Crystal, Symmetry, Method, Mean Al–neighbor distance (4 nearest neighbors) [angstrom]
θ-Al2O3, C2/m, r2SCAN, 1.826